Computed values

formula & case & theory & remark & result \\
\hline
thermal ALD of NiSi on Ni/Si-terminated NiSi(010) (axes b < a < c) from Ni(dmap)2, then SiH3N(CH3)2 & doses: 10 Pa for 2 s then 100 Pa for 10 s, with 5 s purges, dmap: 1-dimethylamino-2-propoxide & a mean-field microkinetic model on rev-vdW-DF2 (worse than guessing on published processes) & this model missed its lab check; growth from the precursor alone may be false; the precursor already loosens a ligand as it lands; the model has no sink for the precursor's carbon, so any that stays limits growth; saturation is unsure, as dense layers rebuild the surface; by-products leave only because the model's crowding weakens their binding; unlimited, CVD-like growth from an endless supply of gas, off the film's composition, with solid C favoured; the amount may depend on the film's assumed reach; not yet steady & net GPC (Ni, 300 °C) 66 atoms/nm²; net GPC (Si, 300 °C) 130 atoms/nm² \\
Ni deposition on an Ni(111) substrate by thermal ALD with sequential exposures to NiCl2 and then B2H6 & doses: 10 Pa for 2 s then 100 Pa for 10 s, with 5 s purges & a mean-field microkinetic model on r²SCAN+rVV10//rev-vdW-DF2 (worse than guessing on published processes) & this model missed its lab check; growth may be false or begin too cold, as the functionals may put it too far downhill; saturation is unsure, as dense layers rebuild the surface; unlimited, CVD-like growth from an endless supply of gas, with solid NiCl2 favoured; growth counts as unlimited only by its amount, and may be saturated & net GPC (Ni, 200 °C) 36 atoms/nm²; net GPC (Ni, 300 °C) 38 atoms/nm² \\